First-principles data

Within rev-vdW-DF2, the band of the O-H stretch of weakly hydrogen-bonded OH bonded to Si (the lower in wavenumber of 2 such; 2 modes per cell) at the reacting site before the step Ru(chd)(CO)3 → Ru(chd)(CO)2* + CO (chd = 1,3-cyclohexadiene) on α-cristobalite SiO2(101) slab bearing 4.9 single silanols (≡Si-OH) per square nanometer of surface (1.6 nm² surface cell) is found to have a d_avg of the bonds involved in the stretching mode of 0.981 angstrom.
Within PBEsol, the band of the Si-O stretch of O bonded to two Al and Si (one mode per cell) at the reacting site after the step O-H* + Si(nPr)Cl3 → O-Si(nPr)Cl2* + HCl on hydroxylated α-Al2O3(0001) surface with 15.3 bridging OH groups per nm² (1.4 nm² surface cell) (remark: the product may have lower forms) is found to have a d_avg of the bonds involved in the stretching mode of 1.621 angstrom.
The band of the antisymmetric N-H stretch of hydrogen-bonded NH2 bonded to Si (mixed with the antisymmetric N-H stretch of weakly hydrogen-bonded NH2 bonded to Si; one mode per cell) at the reacting site after the step Ru(dmbd)(CO)3 → Ru(dmbd)(CO)2* + CO (dmbd = 2,3-dimethylbutadiene) on β-Si3N4(0001) with NH2 and NH coverages of 6.0 and 6.0 nm⁻² (1.5 nm² surface cell) was studied in rev-vdW-DF2 (remark: the product may have lower forms), where its d_avg of the bonds involved in the stretching mode equals 1.018 angstrom.
The band of the Ge-H stretch of GeH bonded to Ge and two Si (one mode per cell) at the reacting site after the step GeH4(g) → GeH3* + H* (at two bonded surface atoms (bare Ge and bare Ge)) on otherwise H-covered Si(110) (1.3 nm² cell) was studied in rev-vdW-DF2 (remark: the product may have lower forms), where its d_avg of the bonds involved in the stretching mode equals 1.557 angstrom.